Calculated properties

[r2SCAN+rVV10] Ta3W3C2N4 [P3m1], Cl_N defect (site 3 of 4), 1 of 16 replaced: substitution energy E_sub = 6.20 eV